Computed values

Formula	Space group	Case	Functional	Remark	Result
rock-salt magnesium oxide	Fm-3m, no. 225	diffusion of interstitial Pt, +2 charge state	HSE06	-	migration barrier in all three dimensions 0.98 eV
wurtzite gallium nitride	-	migration of the Mg(Ga)–v(Ga) pair, -4 charge state	HSE06	The guest and the vacancy have formal charges of one sign, so they may repel, and be kept together only by the definition; this method missed its lab check	barrier height for (0 0 1) in-plane migration 2.29 eV